Task: estimate the rev-vdW-DF2 result for Sb in place of one Si atom 4.6 Å below the Si/Ti-terminated C54-TiSi2(131) surface (axes a < b < c).
Answer: perpendicular height of antimony measured from the outermost atoms of the clean surface -4.52 Å, Sb off-centering distance 0.06 Å, shortest Sb–Ti distance 2.62 Å, shortest Sb–Si distance 2.71 Å, partial charge on Sb from Bader analysis -0.49 e and largest shift in a host atom's position 0.24 Å